compound, space group, functional, result
inverse trirutile Cr2TeO6, -, r2SCAN+U and HSE06, high-frequency relative permittivity 4.58; ionic part of the relative permittivity 5.46; n 2.14; refractive index anisotropy (Δn) 0.162; reflectance R (hν < E_g) 0.132; electronic polarizability 12.2 Å³ per formula unit
Cu2CrS4, #111, HSE06, high-frequency relative permittivity 6.65; n 2.58; refractive index anisotropy (Δn) 0.445; reflectance R (hν < E_g) 0.194; electronic polarizability 21.7 Å³ per formula unit